Calculated properties

* interstitial C near the a-HfO₂/a-InGaZn₄O₇ interface, 4.5 Å into the amorphous InGaZn4O7 from interface 2, bonded to 3 O at charge +4, bonded to 1 Ga + 2 O at charge +2, Fermi level at the VBM of amorphous InGaZn4O7, against graphite: r2SCAN meta-GGA (remark: one site in one model; includes a wider rearrangement of the stack; the defect moves or rebonds away from this site; not converged with the cell's size; not checked against measurements) formation energy (charge +3) -2.48 eV
* missing O atom near the interface of a GeO₂ film on Ge(111), 0.6 Å into the a-GeO₂ layer from interface 1, bonded to 2 Ge, EF at EV(Ge), reference: O₂ molecules: HSE06 hybrid DFT (remark: one site in one model; not checked against measurements) formation energy (charge +1) 4.03 eV, formation energy (charge 0) 2.74 eV, formation energy (charge -1) 3.79 eV, formation energy (charge -2) 4.88 eV
* SiHI₂* on Si-terminated RhSi(011) (MnP prototype, b < a < c) at a preadsorbed I coverage of 8.2 nm⁻², periodic surface cell of 1.58 square nanometres: optB88-vdW//rev-vdW-DF2 (remark: the same calculation in rev-vdW-DF2 missed its lab check on clean surfaces; the layer rearranges into a higher form than its reference, and a lower one may exist) formation energy (against HI(g), SiH4(g) and H2(g)) -0.48 eV
* adsorbed Ir(C₂H₄) on Ir(100): RPBE//rev-vdW-DF2 (remark: the same calculation in rev-vdW-DF2 missed its lab check) formation energy (against Ir(s), CH4(g) and H2(g)) 1.69 eV
* Ga vacancy near the interface of Si₃N₄ on the polar faces of Al₀.₂₅Ga₀.₇₅N, 3.2 Å into the Al0.25Ga0.75N from interface 1, the metal face, (0001), of Al0.25Ga0.75N against Si3N4, at a site bonded to 4 N, Fermi level at the VBM of Al0.25Ga0.75N, against α-Ga: HSE06 hybrid DFT (remark: one site in one model; the defect moves or rebonds away from this site; includes a wider rearrangement of the stack; a hybrid's energy for a metal is a doubtful reference; not checked against measurements) formation energy (charge +2) 5.55 eV
* N-for-O substitution in amorphous Ga-Zn oxide with 1 Ga to every 2 Zn, O site with bonds to Ga (1.86, 1.88 Å) and Zn (1.96 Å) before defect formation, εF at the CBM, μ = ½E(N₂) and ½E(O₂): r2SCAN meta-GGA (remark: a learned potential made the glass; not checked against measurements, and a related check on crystals missed; a single hole may be bound too weakly; one site in one model) formation energy (charge 0) 4.35 eV
* interstitial fluorine in low-density amorphous InGaZnO₄ (5.24 g/cm³), site where it relaxes to a fluoride ion in charge state -1, F coordinated to two Zn atoms at 1.96 and 2.01 Å, EF at the CBM, relative to ½F₂: r2SCAN meta-GGA (remark: a learned potential made the glass; not checked against measurements; one site in one model) formation energy (charge -1) -3.52 eV
* Al(N(CH3)2)2 adsorbed on Al-terminated Ni2Al3(10-11): rev-vdW-DF2 (remark: this method missed its lab check) formation energy (against Al(s), CH4(g), NH3(g) and H2(g)) 1.21 eV
* adsorbed CH₂OH on Mo(110) with preadsorbed CH₂CHCHCH₂ at 1.8 per nm², periodic surface cell of 1.12 square nanometres: r²SCAN+rVV10//rev-vdW-DF2 (remark: the same calculation in rev-vdW-DF2 missed its lab check on clean surfaces; the layer has a lower arrangement that the search missed) formation energy (against CH4(g), H2O(g) and H2(g)) 0.53 eV, change in adsorption energy from the clean surface (positive if weaker) 0.07 eV
* near-interface O interstitial in HfO₂/Ge(001), 0.5 Å into the Ge from interface 1, the upper (001) face of Ge against HfO2, bonded to 2 Ge at charge +2, bonded to 1 Ge + 1 Hf at charge -2, Fermi level at the VBM of Ge, against O2 molecules: HSE06 hybrid DFT (remark: one site in one model; the defect moves or rebonds away from this site; its depth differs with its charge; not checked against measurements) formation energy (charge -1) -1.35 eV, formation energy (charge -2) -1.09 eV
* interstitial H near SiO₂ on the (0001)/(000-1) faces of 4H-SiC, model 3, 2.0 Å into the amorphous SiO2 from interface 2, the C face, (000-1), of 4H-SiC against SiO2, bonded to 1 C at charge +1, bonded to 1 C at charge -1, Fermi level at the VBM of 4H-SiC, against H2 molecules: r2SCAN meta-GGA (remark: one site in one model; includes a wider rearrangement of the stack; its rebonding leaves an atom further out short of a bond; the H stays a proton, with its electrons on the stack's own atoms; not checked against measurements) formation energy (charge 0) 0.80 eV
* CHOH adsorbed on Ru(0001) precovered with 0.6 cymene per nm², 1.59 nm² cell, cymene: p-cymene: rev-vdW-DF2 (remark: this method missed its lab check on clean surfaces; an adsorbed state may be short-lived) formation energy (against CH4(g), H2O(g) and H2(g)) 1.29 eV